At the r2SCAN meta-GGA level, CuI [F-43m] (in shear on (111) along [11-2], other stresses relaxed) shows a Cu-I bond length (most elongated bond of this type) under a shear strain of 38.5% of 2.703 Å, a Cu-I bond length (most elongated bond of this type) under a shear strain of 42% of 2.726 Å, a Cu-I bond length (most elongated bond of this type) under a shear strain of 45.5% of 2.758 Å, a Cu-I bond length (most elongated bond of this type) under a shear strain of 46.4% of 2.771 Å, a Cu-I bond length (most elongated bond of this type) under a shear strain of 47.2% of 2.798 Å and a Cu-I bond length (most elongated bond of this type) under a shear strain of 48.1% of 2.833 Å.